First-principles data

crystal & case & functional & remark & In 3d core-level binding energy shift relative to the In average in the defect-free film [eV] \\
\hline
low-density a-InGaZnO$_4$ (ρ = 5.24 g/cm³) & In atom (with a share of the trapped electrons; neighbours O at 2.10, 2.25, 2.26 and 2.30 Å; nearest metal In at 2.74 Å; 1.98 Å from the defect) at an O vacancy holding one H (charge -1; as H on metal; the missing O was bonded to 2 In and 1 Ga; nearest metals In at 1.6 Å, In at 2.0 Å, In at 2.9 Å, In at 3.5 Å and Ga at 3.5 Å) & LAK ΔSCF on r²SCAN geometries & not checked against measurements; a learned potential made the glass; metals trap two of the electrons, and in HSE06 such forms are almost never as stable as charge +1; without the cell's charged background, about 0.2 eV higher per unit of positive charge & -0.11 \\